Task: estimate the AM05 result for Zn2SiO4 phase II (remark: doubtful: it includes the strain energy of another functional's geometry).
Answer: energy relative to the Pbam structure -132.2 meV/atom

Task: estimate the SevenNet-0 (machine-learned potential) result for PbZrO3 [Amm2].
Answer: energy relative to the Pbam structure 6.19 meV/atom